{"compound": "diamond (C)", "system": "substitutional indium (In(C)), in its lowest form at each charge", "method": "HSE06", "remark": "it may have changed its form", "E_form(ε = +1%) − E_form(ε = 0), uniaxial σ ∥ [110], q = +1, EF = EV, lowest-energy orientation [meV]": -413}